{"formula": "SrCaCu2O4", "sg": "I4/mmm", "case": "+0.5% biaxial strain in the (001) plane", "xc": "DFT-PBE", "remark": "doubtful", "strain along the (001) plane normal [%]": -0.206}
{"formula": "ordered Hf0.25Zr0.75N", "sg": "C2/m, monoclinic", "case": "-2% [100] uniaxial strain", "xc": "DFT-r2SCAN", "longest Zr bond length in the first coordination shell [Å]": 2.311, "⟨ε_⊥⟩ [%]": 0.589}
{"formula": "ordered Si0.5Ge0.5", "sg": "P6_3/mmc, hexagonal", "xc": "DFT (LDA)", "volume [Å3/atom]": 17.2}
{"formula": "CsCl-type CsAu", "sg": "Pm-3m", "case": "-2% uniaxial strain along [110]", "xc": "B3LYP", "theoretical smallest direct gap [eV]": 2.591}
{"formula": "PtCd2", "sg": "Fm-3m, cubic", "xc": "DFT-PBE", "density of states within about 0.2 eV of the Fermi energy [states/eV per atom]": 0.304, "avg. Fermi velocity v_F [10⁵ m/s]": 10.99, "shear modulus (VRH average) [GPa]": 17.07, "Hill-averaged Young's modulus [GPa]": 48.05, "C11 [GPa]": 110.7, "C12 [GPa]": 74.96}
{"formula": "ordered Cd0.5Zn0.5Cl2", "case": "free-standing 2D crystal", "xc": "DFT-HSE06", "VBM depth below vacuum [eV]": 8.74}
{"formula": "rock-salt MgS", "xc": "DFT-HSE06", "theoretical smallest direct gap [eV]": 4.934}
{"formula": "Sn7S2Se5", "sg": "C2/m", "xc": "DFT-PBE", "formation energy [eV per atom]": -0.48}
{"formula": "TiCoAl2", "sg": "R-3m", "xc": "DFT-PBE", "formation energy [eV per atom]": -0.18}
{"formula": "TaVO5", "sg": "Pmn21", "case": "-3% biaxial strain in the (100) plane", "xc": "DFT-PBE", "longest Ta bond length in the first coordination shell [Å]": 2.064, "strain along the (100) plane normal [%]": 2.414}
{"formula": "K2PdCl4", "sg": "P4/mmm, tetragonal", "xc": "DFT-PBEsol", "formation energy [eV per atom]": -1.42, "experiment": "formation enthalpy -1095 kJ/mol (298 K)"}
{"formula": "GeF4", "sg": "I4/mmm", "xc": "PBE+D3(BJ)", "frequency of the lowest Γ-point optical mode (negative values denote imaginary frequencies) [cm-1]": 116.1, "average ε_∞": 2.257, "direction-averaged n(0)": 1.502, "optical birefringence (extraordinary minus ordinary)": -0.040}
{"formula": "ordered ZrSe0.25Te1.75", "sg": "P3m1, trigonal", "xc": "rVV10", "volume [Å3/atom]": 31.1}
{"formula": "ordered Mg0.25Zn0.75Te", "sg": "Amm2, orthorhombic", "case": "+1.5% biaxial (001) strain at constant perpendicular cell length", "xc": "DFT-r2SCAN", "ΔE vs. the undeformed cell [meV/atom]": 3.927, "average of the two in-plane principal stresses (tension taken as positive) [GPa]": 1.419}
{"formula": "GeBi2Te4", "case": "sheet", "xc": "HSE06@PBE", "VBM depth below vacuum [eV]": 5.34}
{"formula": "B4N3As", "sg": "Pmm2, orthorhombic", "xc": "DFT-PBEsol", "density of states within about 0.2 eV of the Fermi energy [states/eV per atom]": 0.046}